1. Ge₄PbSi₃ in #156, -4.5% biaxial strain in the (0001) plane: DFT (LDA) theoretical band gap 0.00 eV
2. ordered AlSb₀.₂₅As₀.₇₅ in #215, +1.5% biaxial strain in the (001) plane, other dimensions held: LDA+SOC theoretical band gap 0.49 eV